First-principles data

crystal & case & functional & remark & result \\
\hline
aqueous conversion of [ReO3(H2PO4)(H2O)2] (distorted octahedral, singlet, ligand bound by 1 phosphoryl O, protonated at phosphoryl O ×2) to [ReO3(H3PO4)(OH)] (trigonal bipyramidal, singlet, ligand bound by 1 phosphoryl O, protonated at phosphoryl O ×3) & balanced by liquid water; ligand, in any protonation state: phosphate & PBE0-D3(BJ)/SMD//B3LYP-D4 with no outer waters & not checked against measurements & standard-state Gibbs free energy change (25 °C) -7.2 kJ/mol \\
monoclinic gallium sesquioxide & K$_{Ga}$, charge +1, spin 3/2, on the Ga site with 4 O at a mean 1.84 Å, about C1 symmetry, nucleus: O with 2 Ga at 1.86 to 1.88 Å and 1 K at 2.31 Å, 3.84 Å from the atom with the most spin & HSE & a lower, rearranged state exists & isotropic ¹⁷O hyperfine constant A$_{iso}$ -19.8 MHz; electron–nuclear dipolar coupling constant T for ¹⁷O (A∥ = A$_{iso}$ + 2T) -36.2 MHz; ∫(ρ↑ − ρ↓) dV over the atom's Voronoi cell 0.687 electrons; atomic s spin population ρ$_{s}$ (PAW sphere) 0.012 electrons; spin-up minus spin-down p occupation in the atom's PAW sphere 0.574 electrons \\